Within HSE06 hybrid DFT, Hg on the Ga site (HgGa) in GaN (charge +1, spin 1, about Cs symmetry, nucleus: Ga with 4 N at 1.93 to 1.96 Å, 3.92 Å from the atom with the most spin, mean of 2 alike) (remark: the isotropic part lacks core polarization) is found to have a gallium-69 hyperfine parameter along the principal axis of weakest coupling of -15.8 MHz, an intermediate-magnitude principal value of the ⁶⁹Ga hyperfine tensor of -18.9 MHz and a largest-magnitude principal value of the ⁶⁹Ga hyperfine tensor of -19.4 MHz.